ordered Rb0.75K0.25H (Cmmm) by PET-OMat-S (machine-learned potential) → polycrystalline shear modulus in the Voigt-Reuss-Hill approximation 8.81 GPa, polycrystalline Young's modulus (Hill) 20.90 GPa, νH 0.187, longitudinal sound velocity vl (polycrystalline) 3.125 km s⁻¹, polycrystalline transverse sound velocity 1.940 km s⁻¹, ΘD (elastic) 213.4 K
Hf3N2 (C2/m) by LDA → electronic density of states near the Fermi level (within about 0.4 eV) 0.406 states/eV per atom